According to HSE06 hybrid DFT, monoclinic cobalt iridium sulfide (Co4IrS8) in C2/m, No. 12 has a calculated least direct gap of 0.07 eV.
According to HSE06 hybrid DFT, orthorhombic strontium bismuth oxide (Sr2Bi2O5) in Pnma, No. 62 has a calculated least direct gap of 3.27 eV, a calculated band gap with spin-orbit coupling of 3.16 eV and a calculated least direct gap with spin-orbit coupling of 3.23 eV.
According to HSE06 hybrid DFT, Rb2PbSnBi2 in P3m1 has a calculated least direct gap of 0.37 eV and a calculated band gap with spin-orbit coupling of 0.00 eV.
According to HSE06 hybrid DFT, Sr4Cr3O9 in P1 has a calculated least direct gap of 2.37 eV.